Calculated properties

formula  space group  functional  electronic DOS in a window of about ±0.2 eV centered on the Fermi energy [states/eV per atom]
Al3Pd2RhZr3  P-62m, no. 189  DFT-HSE06  0.468